Calculated properties

At the rev-vdW-DF2 level, the reaction AlH(CH3)2* → AlH(CH3)* + CH3* on Al-terminated RuAl(100) precovered with 2.5 acac per nm² (1.61 nm² cell, acac: acetylacetonate) (remark: this method missed its lab check on clean surfaces' barriers; the layer rearranges into a higher form than its reference, and a lower one may exist) shows an activation barrier from the adsorbed reactant of 1.14 eV, a reverse activation barrier from the separately adsorbed products of 1.98 eV and an energy of the transition state relative to the gas-phase reactant of -0.38 eV.
According to r2SCAN+rVV10//rev-vdW-DF2, the reaction SiH3CH3* → CH3* + SiH3* on Ni/Si-terminated NiSi(111) precovered with 1.9 dmap per nm² (1.54 nm² cell, dmap: 1-dimethylamino-2-propoxide) (remark: the same calculation in rev-vdW-DF2 missed its lab check on clean surfaces' barriers; an adsorbed state may be short-lived; the layer has a lower arrangement that the search missed; a lower path, on which other bonds change too, may exist) has an activation barrier from the adsorbed reactant of 1.61 eV.